Computed values

YSc2In3N6 (Pmmm), As substituting for N (next to 4 In and 2 Sc), 1 in 24 | DFT (LDA) | computed gap between the highest occupied and lowest unoccupied levels: 0.121 eV
In3Al4N7 (Imm2, orthorhombic), carbon atom occupying a nitrogen lattice site (next to 3 Al and 1 In), 1 in 14 | SOGGA11-X (remark: doubtful: the run may have ended in a false, metastable or unconverged electronic or spin state) | computed max. energy gap near EF: 1.110 eV | computed gap between the highest occupied and lowest unoccupied levels: 0.000 eV | largest local spin magnetic moment μ_spin: 0.305 Bohr magnetons
BaPt4Al6 (P-6m2, hexagonal), neutral aluminum vacancy (12-fold site), 33-atom cell | DFT (r2SCAN) | D(E) averaged from about 0.4 eV below to about 0.4 eV above EF: 0.365 states/eV per atom
La2FeAlO6 (R-3, rhombohedral), neutral aluminum antisite on the iron site, 40-atom cell | DFT (r2SCAN) (remark: not the ground state) | mean outward relaxation of the nearest neighbours around the defect: -0.078 angstrom | max. displacement of host atoms: 0.115 angstrom